## KLi<sub>6</sub>PtO<sub>6</sub> (R-3m)
DFT (r2SCAN) results
mean atomic spin moment of platinum including its induced spin density: 1 μ_B

## Sr2Cu3Ga5 (P-4m2)
DFT (r2SCAN) results
CIE L*: 83
CIELAB a*: 0.00
yellowness (b*): 3
CIELAB chroma: 3